DFT results

- MgPt₂Ga(101̄0) surface [P6₃/mmc], 11.0 Å film: r2SCAN+SOC work function 4.5 eV
- MnPt₂Cu₆(100) surface [C2/m], 21.0 Å film: BEEF-vdW (remark: not the ground state) work function 4.5 eV